Simulation summary

We ran DFT-r2SCAN on AsGe₂PdSr [I4mm, No. 107] and found that its net magnetic moment μ is 0.00 μB per atom.